With r2SCAN+rVV10, we obtain for Ag3Pt3Te8 [R-3m] an electrons per atom (filled shells, Te 5p) of 4.3 and a band centre from the Fermi level (filled shells, Te 5p) of -3.57 eV.
With r2SCAN+rVV10, we obtain for Ba2WS5 [I4mm] an electrons per atom (filled shells, Ba 5p) of 6.0, a band centre from the valence band top (filled shells, Ba 5p) of -12.44 eV, an electrons per atom (filled shells, W 5d) of 4.6, an electrons per atom (filled shells, S 3p) of 4.8 and a band centre from the valence band top (filled shells, S 3p) of -2.35 eV.
Calculations on C30H22Cl2CuN2O12 [P-1] with r2SCAN+rVV10 yield an electrons per atom (filled shells, N 2p) of 4.1, a band centre from the valence band top (filled shells, N 2p) of -6.06 eV, an electrons per atom (filled shells, H 1s) of 0.6, a band centre from the valence band top (filled shells, H 1s) of -6.00 eV, an electrons per atom (filled shells, Cu 3d) of 9.3 and a band centre from the valence band top (filled shells, Cu 3d) of -1.91 eV.
With r2SCAN+U, we obtain for Lu2MgCrO6 [P-1] an electrons per atom (filled shells, O 2p) of 5.0 and a band centre from the valence band top (filled shells, O 2p) of -2.79 eV.
Calculations on C17H14F3N3O2S [P-1] with r2SCAN+rVV10 yield an electrons per atom (filled shells, N 2p) of 3.6, a band centre from the valence band top (filled shells, N 2p) of -5.07 eV, an electrons per atom (filled shells, S 3p) of 1.6, a band centre from the valence band top (filled shells, S 3p) of -7.53 eV, an electrons per atom (filled shells, F 2p) of 5.2 and a band centre from the valence band top (filled shells, F 2p) of -6.29 eV.
Calculations on BaTiF6 [R-3m] with DFT (r2SCAN) yield an electrons per atom (filled shells, Ba 5p) of 6.0, a band centre from the valence band top (filled shells, Ba 5p) of -8.45 eV, an electrons per atom (filled shells, Ti 3d) of 1.7, a band centre from the valence band top (filled shells, Ti 3d) of -2.82 eV, an electrons per atom (filled shells, F 2p) of 5.6 and a band centre from the valence band top (filled shells, F 2p) of -1.63 eV.
With DFT (r2SCAN), we obtain for ScZrPd2 [Fm-3m] an electrons per atom (filled shells, Sc 3d) of 1.7, a band centre from the Fermi level (filled shells, Sc 3d) of -2.53 eV, an electrons per atom (filled shells, Zr 4d) of 3.0, a band centre from the Fermi level (filled shells, Zr 4d) of -2.50 eV, an electrons per atom (filled shells, Pd 4d) of 9.2 and a band centre from the Fermi level (filled shells, Pd 4d) of -3.84 eV.
With DFT (r2SCAN), we obtain for YFe3 [R-3m] an electrons per atom (filled shells, Y 4d) of 2.3, a band centre from the Fermi level (filled shells, Y 4d) of -1.86 eV, an electrons per atom (filled shells, Fe 3d) of 6.8 and a band centre from the Fermi level (filled shells, Fe 3d) of -2.24 eV.
With DFT (r2SCAN), we obtain for Sr2LaIr [P3m1] an electrons per atom (filled shells, La 5d) of 2.2, a band centre from the Fermi level (filled shells, La 5d) of -2.19 eV, an electrons per atom (filled shells, La 4f) of 0.2, a band centre from the Fermi level (filled shells, La 4f) of -2.16 eV, an electrons per atom (filled shells, Ir 5d) of 8.3 and a band centre from the Fermi level (filled shells, Ir 5d) of -2.28 eV.
With DFT (r2SCAN), we obtain for Sc6Sb5As [C2/m] an electrons per atom (filled shells, Sc 3d) of 1.8, a band centre from the Fermi level (filled shells, Sc 3d) of -2.24 eV, an electrons per atom (filled shells, Sb 5s) of 1.6, a band centre from the Fermi level (filled shells, Sb 5s) of -9.34 eV, an electrons per atom (filled shells, Sb 5p) of 4.0 and a band centre from the Fermi level (filled shells, Sb 5p) of -2.49 eV.
Calculations on MnV2SbO8 [Cmmm] with r2SCAN+U yield an electrons per atom (filled shells, Mn 3d) of 4.9, a band centre from the valence band top (filled shells, Mn 3d) of -4.25 eV, an electrons per atom (filled shells, V 3d) of 2.9, a band centre from the valence band top (filled shells, V 3d) of -3.51 eV, an electrons per atom (filled shells, Sb 5s) of 0.6 and a band centre from the valence band top (filled shells, Sb 5s) of -9.48 eV.
With r2SCAN+rVV10, we obtain for C7H6F2 [P21/c] an electrons per atom (filled shells, C 2p) of 2.8, a band centre from the valence band top (filled shells, C 2p) of -4.04 eV, an electrons per atom (filled shells, H 1s) of 0.7, a band centre from the valence band top (filled shells, H 1s) of -4.96 eV, an electrons per atom (filled shells, F 2p) of 5.3 and a band centre from the valence band top (filled shells, F 2p) of -4.78 eV.
Calculations on Y6RuBr10 [P-1] with r2SCAN+rVV10 yield an electrons per atom (filled shells, Y 4d) of 1.8, a band centre from the valence band top (filled shells, Y 4d) of -3.21 eV, an electrons per atom (filled shells, Ru 4d) of 7.4, a band centre from the valence band top (filled shells, Ru 4d) of -2.33 eV, an electrons per atom (filled shells, Br 4p) of 5.4 and a band centre from the valence band top (filled shells, Br 4p) of -5.12 eV.
Calculations on Fe2MnAl [I4mm] with DFT (r2SCAN) yield an electrons per atom (filled shells, Fe 3d) of 6.8, a band centre from the Fermi level (filled shells, Fe 3d) of -2.63 eV, an electrons per atom (filled shells, Mn 3d) of 5.7, a band centre from the Fermi level (filled shells, Mn 3d) of -2.89 eV, an electrons per atom (filled shells, Al 3p) of 2.7 and a band centre from the Fermi level (filled shells, Al 3p) of -3.70 eV.
Calculations on Rb7RhO6 [Ibam] with DFT (r2SCAN) yield an electrons per atom (filled shells, Rb 4p) of 5.9, a band centre from the Fermi level (filled shells, Rb 4p) of -10.88 eV, an electrons per atom (filled shells, Rh 4d) of 6.9, a band centre from the Fermi level (filled shells, Rh 4d) of -4.03 eV, an electrons per atom (filled shells, O 2p) of 5.1 and a band centre from the Fermi level (filled shells, O 2p) of -1.89 eV.
Calculations on LaPt10Bi [Pmmm] with DFT (r2SCAN) yield an electrons per atom (filled shells, La 5d) of 2.0, a band centre from the Fermi level (filled shells, La 5d) of -3.40 eV, an electrons per atom (filled shells, La 4f) of 0.2, a band centre from the Fermi level (filled shells, La 4f) of -2.18 eV, an electrons per atom (filled shells, Pt 5d) of 8.9 and a band centre from the Fermi level (filled shells, Pt 5d) of -3.34 eV.
Calculations on Ca3Zn7Ga4 [C2/m] with DFT (r2SCAN) yield an electrons per atom (filled shells, Zn 3d) of 10, a band centre from the Fermi level (filled shells, Zn 3d) of -7.53 eV, an electrons per atom (filled shells, Ga 4s) of 1.6, a band centre from the Fermi level (filled shells, Ga 4s) of -6.36 eV, an electrons per atom (filled shells, Ga 4p) of 3.4 and a band centre from the Fermi level (filled shells, Ga 4p) of -2.48 eV.
Calculations on SrIr2InSn [P4/nmm] with DFT (r2SCAN) yield an electrons per atom (filled shells, Sn 5s) of 1.4, a band centre from the Fermi level (filled shells, Sn 5s) of -8.19 eV, an electrons per atom (filled shells, Sn 5p) of 2.9 and a band centre from the Fermi level (filled shells, Sn 5p) of -3.50 eV.
Calculations on Lu2Ni17 [P63/mmc] with DFT (r2SCAN) yield an electrons per atom (filled shells, Lu 5d) of 2.3, a band centre from the Fermi level (filled shells, Lu 5d) of -3.05 eV, an electrons per atom (filled shells, Lu 4f) of 14, a band centre from the Fermi level (filled shells, Lu 4f) of -4.55 eV, an electrons per atom (filled shells, Ni 3d) of 8.8 and a band centre from the Fermi level (filled shells, Ni 3d) of -2.21 eV.
With r2SCAN+rVV10, we obtain for C22H18O8Zn [C2] an electrons per atom (filled shells, O 2p) of 4.8 and a band centre from the valence band top (filled shells, O 2p) of -4.90 eV.
With DFT (r2SCAN), we obtain for Ir2TiGe [I4/mmm] an electrons per atom (filled shells, Ir 5d) of 8.0, a band centre from the Fermi level (filled shells, Ir 5d) of -3.73 eV, an electrons per atom (filled shells, Ti 3d) of 2.9, a band centre from the Fermi level (filled shells, Ti 3d) of -3.31 eV, an electrons per atom (filled shells, Ge 4s) of 1.4 and a band centre from the Fermi level (filled shells, Ge 4s) of -10.58 eV.
With DFT (r2SCAN), we obtain for Y2IrPt3Al4 [P-4m2] an electrons per atom (filled shells, Al 3p) of 2.2 and a band centre from the Fermi level (filled shells, Al 3p) of -3.55 eV.
Calculations on PuICl6 [C2/m] with r2SCAN+rVV10 yield an electrons per atom (filled shells, Pu 6d) of 2.4, an electrons per atom (filled shells, Pu 5f) of 4.9, a band centre from the valence band top (filled shells, Pu 5f) of -2.11 eV, an electrons per atom (filled shells, I 5p) of 4.7, a band centre from the valence band top (filled shells, I 5p) of -1.29 eV and an electrons per atom (filled shells, Cl 3p) of 5.2.
With DFT (r2SCAN), we obtain for Na3Lu(CO3)3 [Ama2] an electrons per atom (filled shells, O 2p) of 4.8 and a band centre from the valence band top (filled shells, O 2p) of -3.05 eV.
Calculations on Co6AlGe [P4/mmm] with DFT (r2SCAN) yield an electrons per atom (filled shells, Ge 4p) of 3.3 and a band centre from the Fermi level (filled shells, Ge 4p) of -4.85 eV.
With r2SCAN+U, we obtain for Cu2VO4(OH) [P212121] an electrons per atom (filled shells, Cu 3d) of 9.2, a band centre from the valence band top (filled shells, Cu 3d) of -3.37 eV, an electrons per atom (filled shells, V 3d) of 2.9, a band centre from the valence band top (filled shells, V 3d) of -3.40 eV, an electrons per atom (filled shells, O 2p) of 5.0 and a band centre from the valence band top (filled shells, O 2p) of -2.95 eV.
With r2SCAN+rVV10, we obtain for La2PdPtSb2 [P3m1] an electrons per atom (filled shells, La 5d) of 2.0, a band centre from the Fermi level (filled shells, La 5d) of -3.06 eV, an electrons per atom (filled shells, La 4f) of 0.2, a band centre from the Fermi level (filled shells, La 4f) of -2.18 eV, an electrons per atom (filled shells, Pd 4d) of 9.3 and a band centre from the Fermi level (filled shells, Pd 4d) of -3.44 eV.
Calculations on Y2RhIr [P4/mmm] with DFT (r2SCAN) yield an electrons per atom (filled shells, Y 4d) of 2.0, a band centre from the Fermi level (filled shells, Y 4d) of -2.68 eV, an electrons per atom (filled shells, Rh 4d) of 8.4, a band centre from the Fermi level (filled shells, Rh 4d) of -2.39 eV, an electrons per atom (filled shells, Ir 5d) of 8.1 and a band centre from the Fermi level (filled shells, Ir 5d) of -2.57 eV.
Calculations on Au6Ge2Bi [C2/m] with DFT (r2SCAN) yield an electrons per atom (filled shells, Au 5d) of 9.7, a band centre from the Fermi level (filled shells, Au 5d) of -4.62 eV, an electrons per atom (filled shells, Ge 4s) of 1.7, a band centre from the Fermi level (filled shells, Ge 4s) of -8.35 eV, an electrons per atom (filled shells, Ge 4p) of 2.7 and a band centre from the Fermi level (filled shells, Ge 4p) of -3.94 eV.
With r2SCAN+rVV10, we obtain for Cs2BaPb2Se4 [C2/m] an electrons per atom (filled shells, Cs 5p) of 6.0, a band centre from the valence band top (filled shells, Cs 5p) of -8.47 eV, an electrons per atom (filled shells, Ba 5p) of 6.0, a band centre from the valence band top (filled shells, Ba 5p) of -12.32 eV, an electrons per atom (filled shells, Pb 6s) of 1.8 and a band centre from the valence band top (filled shells, Pb 6s) of -7.42 eV.
Calculations on YbRu2Al10 [Cmcm] with DFT (r2SCAN) yield an electrons per atom (filled shells, Al 3p) of 2.1 and a band centre from the Fermi level (filled shells, Al 3p) of -3.94 eV.
With DFT (r2SCAN), we obtain for SnAs2O4 [P21/c] an electrons per atom (filled shells, As 4p) of 1.7, a band centre from the valence band top (filled shells, As 4p) of -4.76 eV, an electrons per atom (filled shells, O 2p) of 4.9 and a band centre from the valence band top (filled shells, O 2p) of -4.24 eV.